First-principles data

The neutral Ta vacancy (6-fold site) in N3Ta2W (space group P3) (36 atoms/cell) was studied in HSE03, where its density of states within about 0.4 eV of the Fermi level equals 0.167 states/eV per atom.
Within optB86b-vdW, Pb substituting for Ge in Zr4Co7Ge6 (space group Im-3m) (1 in 12) is found to have a density of states within about 0.4 eV of the Fermi level of 0.595 states/eV per atom.
The neutral Ir vacancy in IrPtZr4 (space group P4/mcc) (24 atoms/cell) was studied in HSE06 (remark: doubtful: the average over energy may be far from the value at the Fermi level itself, and can even change the other way), where its density of states within about 0.4 eV of the Fermi level equals 0.913 states/eV per atom.
Zn substituting for Al (site 1 of 4) in NiCu3Al2 (space group P3m1) (8.33% Zn) was studied in r²SCAN (remark: doubtful: the cells may be in different spin or electronic states, so their differences needn't come from the stated change), where its density of states within about 0.4 eV of the Fermi level equals 0.473 states/eV per atom and its net spin moment of the cell equals 1.549 μB.